Computed values

Task: estimate the GGA-PBEsol result for Cu2Al2SeS3 (space group #5).
Answer: min. optical phonon freq. at Γ (imag. as negative) 72.52 cm⁻¹

Task: estimate the GGA-PBEsol result for Mo3W3Pt2 (space group #155).
Answer: min. optical phonon freq. at Γ (imag. as negative) 88.56 cm⁻¹